DFT results

MgRu5 intermetallic (#12) / r2SCAN / largest site-resolved magnetic moment 0.92 Bohr magnetons / net magnetization 0.00 T / spin polarization ratio at the Fermi energy (absolute value) 0.00 % / lowest energy among non-FM spin configurations, referenced to FM -6 meV per magnetic atom
Sr2Cu2Tc2O7 (P1) / r2SCAN+U / largest site-resolved magnetic moment 1.53 Bohr magnetons / net magnetization 0.00 T / lowest energy among non-FM spin configurations, referenced to FM -320 meV per magnetic atom